{"compound": "gas-phase reaction SiMe3(NH2) → SiMe2(NH2) + Me", "method": "a collision-limit estimate on PBE0-D3(BJ)", "remark": "not checked against measurements", "log10 of an upper bound on the high-pressure rate constant in s⁻¹ (200 °C)": -22.1, "log10 of an upper bound on the high-pressure rate constant in s⁻¹ (300 °C)": -15.0, "log10 of an upper bound on the high-pressure rate constant in s⁻¹ (400 °C)": -10.1}
{"compound": "zinc blende Ge0.5Si0.5", "system": "Be_{Ge} center", "method": "r2SCAN with HSE06 band edges", "remark": "a further charge may be stable", "highest stable charge [e]": 0.00, "lowest stable charge [e]": -2}
{"compound": "one Sc atom on defect-free freestanding single-layer 1H-NbS2", "system": "transition state for permeation through the layer", "method": "rev-vdW-DF2", "deformation energy of the sheet [eV]": 5.57}
{"compound": "SiHN(CH3)2* on Si-terminated C54-TiSi2(111)", "method": "rev-vdW-DF2", "net Bader charge on the adsorbate [e]": 0.00, "work function change on adsorption (one adsorbate per 1.36 nm²) [eV]": -0.55, "highest harmonic wavenumber of the adsorbate [cm-1]": 3029}
{"compound": "tmm adsorbed on Ru(10-11)", "system": "tmm: trimethylenemethane", "method": "RPBE//rev-vdW-DF2", "remark": "the same calculation in rev-vdW-DF2 missed its lab check", "formation energy (against CH4(g) and H2(g)) [eV]": 3.81}
{"compound": "clean NiSi(010) slab (Miller indices referred to the Pnma cell with b shortest)", "system": "Al atom (in C2H6Al; bonded to H and 2 C, and to 2 Ni of the surface) of reacted AlMe3 (split into C2H6Al (on Ni and Si) and CH3 (on Si)), θ = 0.89 nm⁻²", "method": "RPBE ΔSCF on r2SCAN+rVV10 geometries", "remark": "its lab check passed, but had no case like this; the thin slab distorts; the surface is metastable, as it has a lower form; its calibration, in a metal, may not carry over; other products may be lower", "core-level Al 2p3/2 binding energy (from the Fermi level, calibrated to one measured line) [eV]": 72.39}
{"compound": "amorphous In-Ga-Zn-O (In:Ga:Zn = 3:2:1)", "system": "O atom (bonded to 2 In and 1 Ga at 1.84 to 2.18 Å), no defects, quench #2", "method": "HSE06 on r2SCAN geometries", "remark": "such values missed their lab check; a learned potential made the glass", "quadrupole coupling C_Q of ¹⁷O [MHz]": 6.66}
{"compound": "amorphous InGaZnO4 of low density (5.53 g/cm³)", "system": "O atom (bonded to 1 In and 2 Ga; 2.74 Å from the defect) at an O vacancy (charge 0; the missing O was bonded to 2 In and 1 Ga; nearest metals Ga at 1.2 Å, In at 1.8 Å, In at 2.6 Å, Ga at 3.3 Å and Zn at 3.6 Å)", "method": "r2SCAN meta-GGA", "remark": "such values missed their lab check; a learned potential made the glass", "quadrupole coupling C_Q of ¹⁷O [MHz]": 5.02, "field-gradient asymmetry η": 0.53}